Simulation summary

Task: estimate the rev-vdW-DF2 result for Br in place of one Ta atom 4.6 Å below the Ta(110) surface (remark: this method missed its lab check on pure metals).
Answer: substitution energy of Br for Ta (Br referenced to gas-phase HBr minus ½ H₂, Ta to solid Ta) 2.12 eV

Q: What does transition-state theory on ωB97M-V//r2SCAN+rVV10 give for the reaction O-[C3H9Si]* + RuCpEt(CO)2 → O-Ru(C5H5)(CO)2* + [C3H9Si]Et (RuCpEt(CO)2 = dicarbonyl(cyclopentadienyl)(ethyl)ruthenium) at a full inhibitor layer of (dimethylamino)trimethylsilane (bound by SiMe3(NMe2) + H* → SiC3H9* + C2H7N; 2.8 per nm²) on a-SiO₂ (4.1 OH/nm²) (in-plane cell area 1.45 nm², pressure of the gas 10 Pa) (remark: not checked against measurements; from a constrained structure, not a true saddle; one patch of a glass that a learned potential made; the slab has a lower form; with estimated vibrations)?
A: The log k (base 10, k in s⁻¹) for the surface reaction from the adsorbed state at 250 °C is -23.7.

Q: What does r2SCAN meta-GGA give for the 14 O atoms (those within 4 Å of the defect) at an O vacancy holding one H (charge +1; as H on metal; the missing O was bonded to 3 In and 1 Ga; nearest metals In at 2.1 Å, Ga at 2.1 Å, In at 2.4 Å, In at 2.6 Å and In at 3.3 Å) in amorphous ternary oxide containing indium and gallium in a mole ratio of 2 to 1 (remark: not checked against measurements; a learned potential made the glass; without the cell's charged background, about 0.2 eV higher per unit of positive charge)?
A: The mean O 1s binding energy shift in the initial-state approximation, relative to the same atoms without the defect is 0.07 eV.

Q: What does CCSD(T)//PBE0-D3(BJ) give for the gas-phase reaction RuCpEt(CO)2 + H2O → RuEt(OH)(CO)2 + CpH (remark: not checked against measurements; the saddle lies below the separated products; the barrier from the reactants' complex may be much higher)?
A: The ΔH^‡ at 298 K for one step, referenced to isolated reactants is 148.3 kJ/mol.

Task: estimate the HISS result for oxygen vacancy near the a-ZrO₂/a-Al₂O₃ interface (at a depth of 1.1 Å in amorphous Al₂O₃ from interface 2, with 2 Al and 1 Zr nearest neighbors) (remark: one site in one model; a lower structure may be missing; the same calculation in HSE06 missed its lab check).
Answer: disproportionation energy U_eff for 2 D^q → D^(q+1) + D^(q−1), q = +1 -0.50 eV

Task: estimate the r2SCAN meta-GGA result for an O atom (bonded to 4 Zn; 3.13 Å from the defect) at an O vacancy (charge +2; the missing O was bonded to 4 Zn; nearest metals Zn at 1.9 Å, Zn at 2.0 Å, Zn at 2.1 Å, Zn at 2.5 Å and Zn at 2.9 Å) in amorphous ternary oxide containing indium and zinc in a mole ratio of 1 to 5 (remark: not checked against measurements; a learned potential made the glass; without the cell's charged background, about 0.2 eV higher per unit of positive charge; with the core hole its sign may differ).
Answer: O 1s binding energy shift in the initial-state approximation, relative to the O mean in the pristine film 0.20 eV and initial-state chemical shift of the O 1s XPS binding energy from the same atom's defect-free value 0.10 eV

Q: What does B3LYP-D4/C-PCM with no outer waters give for the aqueous species WO₂(HPO₄)(H₂PO₄)(OH)(H₂O)²⁻ (distorted octahedral, singlet, ligand bound by 2 phosphoryl O, protonated at phosphoryl O ×3; ligand, in any protonation state: phosphate)?
A: The shortest bond length from W to the ligand's phosphoryl O is 1.990 Å, the longest bond length from W to the ligand's phosphoryl O is 2.158 Å, the shortest bond length from W to oxo is 1.740 Å, the longest bond length from W to oxo is 1.748 Å, the length of the W–O(H) bond is 1.944 Å and the W–O_w bond distance is 2.336 Å.

Q: What does r2SCAN+rVV10 give for tetragonal (P42/nmc) Hf0.5Zr0.5O2 with Sc on 6.25% of the cation sites and F on 3.12% of the anion sites (stress-free, one quasi-random Hf15Zr15Sc2O62F2 cell) (remark: this method missed its lab check)?
A: The ΔE relative to the polar Pca2_1 phase is 57.4 meV per formula unit.